When TaP (Fm-3m) is calculated with PBE, the density of states within about 0.2 eV of the Fermi energy is 0.689 states/eV per atom. We ran PBE on Nb2TiRe (P2/m) and found that its density of states within about 0.2 eV of the Fermi energy is 1.021 states/eV per atom. We ran PBE on monoclinic HfTiGe2Si2 (#5) (+1.6% strain applied along the [001] axis) and found that its density of states within about 0.2 eV of the Fermi energy is 0.360 states/eV per atom, its energy difference ΔE with respect to the unstrained lattice is 3.379 meV atom⁻¹ and its uniaxial stress σ (positive in tension) is 4.145 GPa. We ran r2SCAN on trigonal TaNbWC3 (#156) (uniaxial strain ∥ [0001]: -2.25%, transverse dimensions constant) and found that its density of states within about 0.2 eV of the Fermi energy is 0.367 states/eV per atom, its energy difference ΔE with respect to the unstrained lattice is 10.01 meV atom⁻¹ and its uniaxial stress σ (positive in tension) is -13.37 GPa. We ran LDA (VWN) on L11 PtCu (R-3m) (-1% uniaxial strain along [0001]) and found that its density of states within about 0.2 eV of the Fermi energy is 0.451 states/eV per atom and its mean magnitude of the group velocity on the Fermi surface is 7.100 10⁵ m/s. We ran PBEsol on α-iron and found that its density of states within about 0.2 eV of the Fermi energy is 0.946 states/eV per atom, its mean magnitude of the group velocity on the Fermi surface is 4.142 10⁵ m/s, its DOS spin polarization near EF is 45.07 %, its isotropic shear modulus μ (Hill approximation) is 102.3 GPa, its Hill Young's modulus EH is 266.2 GPa and its elastic stiffness constant C11 is 324.1 GPa. In experiments on it, the shear modulus is 81.6 GPa (293 K), the Young's modulus is 206 GPa (commercially pure) and the C11 is 228 GPa (single crystal, 298 K, adiabatic). When orthorhombic V3Cr3Ga2 (#25) is calculated with PBEsol, the density of states within about 0.2 eV of the Fermi energy is 1.040 states/eV per atom. When orthorhombic CdSnS2 (#25) (lattice parameters set to PbSnS2 values) is calculated with PBEsol, the density of states within about 0.2 eV of the Fermi energy is 0.171 states/eV per atom. When tetragonal yttrium nickel borocarbide (#139) (ε_biax = -1% in the (001) plane) is calculated with r2SCAN, the density of states within about 0.2 eV of the Fermi energy is 0.491 states/eV per atom. When tetragonal VMoC2 (#123) (ε_biax = +0.75% in the (110) plane) is calculated with PBE, the density of states within about 0.2 eV of the Fermi energy is 0.586 states/eV per atom, the mean magnitude of the group velocity on the Fermi surface is 5.148 10⁵ m/s, the energy difference ΔE with respect to the unstrained lattice is 2.436 meV atom⁻¹ and the mean in-plane stress σ∥ (positive = tensile) is 5.312 GPa. We ran PBE on cubic VRuSi (#216) (lattice parameters set to VNiSi values) and found that its density of states within about 0.2 eV of the Fermi energy is 1.369 states/eV per atom and its mean magnitude of the group velocity on the Fermi surface is 2.505 10⁵ m/s. When trigonal CoCuSbP (#156) (under biaxial strain of +2% in the (11-20) plane, other dimensions fixed) is calculated with PBE, the density of states within about 0.2 eV of the Fermi energy is 0.551 states/eV per atom, the mean magnitude of the group velocity on the Fermi surface is 4.790 10⁵ m/s, the energy difference ΔE with respect to the unstrained lattice is 8.309 meV atom⁻¹ and the mean in-plane stress σ∥ (positive = tensile) is 4.035 GPa. When cubic Ag3Sn (#221) is calculated with r2SCAN, the density of states within about 0.2 eV of the Fermi energy is 0.299 states/eV per atom and the mean magnitude of the group velocity on the Fermi surface is 11.88 10⁵ m/s. We ran optB88-vdW on hexagonal CaGa2 (#194) (ε_biax = -1% in the (0001) plane) and found that its density of states within about 0.2 eV of the Fermi energy is 0.134 states/eV per atom. When bcc palladium is calculated with PBEsol, the density of states within about 0.2 eV of the Fermi energy is 1.251 states/eV per atom and the mean magnitude of the group velocity on the Fermi surface is 4.899 10⁵ m/s. We ran PBEsol on tetragonal ordered Hf0.5Zr0.5N (#123) (under biaxial strain of +3% in the (001) plane, other dimensions fixed) and found that its density of states within about 0.2 eV of the Fermi energy is 0.321 states/eV per atom, its mean magnitude of the group velocity on the Fermi surface is 9.971 10⁵ m/s, its energy difference ΔE with respect to the unstrained lattice is 42.97 meV atom⁻¹ and its mean in-plane stress σ∥ (positive = tensile) is 17.93 GPa.